## reduced-density amorphous InGaZnO4 (ρ = 5.24 g cm⁻³), O atom (neighbours Ga at 1.80 Å (which has 4 O), Zn at 1.92 Å (4 O), Zn at 1.94 Å (2 O); 2.68 Å from the defect) at an O vacancy (charge 0; the missing O was bonded to 1 Ga and 2 Zn; nearest metals Zn at 1.4 Å, Zn at 1.6 Å, Ga at 1.6 Å, Zn at 3.5 Å and Ga at 3.6 Å), 1 eV smearing, energy calibration from the experimental ZnO peak position
r2SCAN with half a core hole results
remark: not checked against measurements; a learned potential made the glass
maximum cross-section σ_max of the 1st of 2 O K-edge absorption peaks: 0.97 Mb
X-ray absorption cross-section σ at the 2nd of 2 O K-edge peaks: 1.13 Mb

## OH-terminated α-cristobalite SiO2(101) with 4.9 OH nm⁻² as single silanols, reaction O-H* + SiH3(NSi2H6) → O-SiH2(NSi2H6)* + H2 (first ligand exchange), 1.63 nm² surface cell
transition-state theory on rev-vdW-DF2//r2SCAN+rVV10 results
remark: r2SCAN+rVV10 missed its lab check on barriers
base-10 logarithm of the forward reaction rate (s⁻¹ per vacant site) for the gaseous reactant at 1 Torr and 100 °C: -13.1
base-10 logarithm of the forward reaction rate (s⁻¹ per vacant site) for the gaseous reactant at 1 Torr and 200 °C: -10.4
base-10 logarithm of the forward reaction rate (s⁻¹ per vacant site) for the gaseous reactant at 1 Torr and 300 °C: -8.7
base-10 logarithm of the forward reaction rate (s⁻¹ per vacant site) for the gaseous reactant at 1 Torr and 400 °C: -7.4
base-10 logarithm of the forward reaction rate constant (s⁻¹) from the adsorbed complex at 100 °C: -7.6
base-10 logarithm of the forward reaction rate constant (s⁻¹) from the adsorbed complex at 200 °C: -3.6